Simulation summary

1. a-InGaZnO (In:Ga:Zn = 1:3:2), O vacancy (charge +2): DFT-r2SCAN (remark: not checked against measurements; a learned potential made the glass; with the core hole its sign may differ; some sites include a lasting rearrangement of the glass) scatter (1σ) of the initial-state O 1s binding-energy shift (among 33 sites, each averaged over the O within 4 Å of the defect, relative to the same atoms without it) 0.16 eV
2. amorphous In-Ga-O with In:Ga = 1:5, O vacancy holding two H (charge +2): DFT-r2SCAN (remark: not checked against measurements; a learned potential made the glass; with the core hole its sign may differ; some sites include a lasting rearrangement of the glass) scatter (1σ) of the initial-state O 1s binding-energy shift (among 9 sites, each averaged over the O other than a hydroxyl's within 4 Å of the defect, relative to the same atoms without it) 0.08 eV
3. amorphous In-Ga-Zn oxide (In:Ga:Zn = 4:2:3), O vacancy holding one H (charge +1): DFT-r2SCAN (remark: not checked against measurements; a learned potential made the glass; with the core hole its sign may differ; some sites include a lasting rearrangement of the glass) scatter (1σ) of the initial-state O 1s binding-energy shift (among 18 sites, each averaged over the O within 4 Å of the defect, relative to the same atoms without it) 0.08 eV
4. amorphous Ga-Zn-O with Ga:Zn = 5:1, interstitial H (charge +1): DFT-r2SCAN (remark: not checked against measurements; a learned potential made the glass; with the core hole its sign may differ; some sites include a lasting rearrangement of the glass) scatter (1σ) of the initial-state O 1s binding-energy shift (among 33 sites, each averaged over the O other than a hydroxyl's within 4 Å of the defect, relative to the same atoms without it) 0.10 eV